Simulation summary

With r²SCAN+rVV10, we obtain for the reaction HfCp2Me2 → Hf(C5H5)2Me* + Me* (with further changes of bonds; HfCp2Me2 = bis(cyclopentadienyl)dimethylhafnium) on pristine C54-TiSi<sub>2</sub>(001) (lateral cell area: 1.57 nm²) (remark: the slab has a lower form) a Bader charge of the reacting Ti atom at the transition state of 1.41 e, a Bader charge of the reacting Hf atom at the transition state of 2.02 e and a Bader charge of the reacting C atom at the transition state of -0.40 e. With r²SCAN+rVV10, we obtain for the reaction [C4H9S]* + WF6 → F* + [C4H9S]WF5 at a full inhibitor layer of butanethiol (bound by BuSH → C4H9S* + ½ H2; 5.6 per nm²), less one molecule per cell, on bare TiN(100) (1.78 nm² cell) (remark: an unconfirmed saddle; the reference layer relaxed to a lower form) a Bader charge of the reacting Ti atom at the transition state of 1.96 e, a Bader charge of the reacting S atom at the transition state of -0.53 e, a Bader charge of the reacting W atom at the transition state of 2.89 e and a Bader charge of the reacting F atom at the transition state of -0.75 e.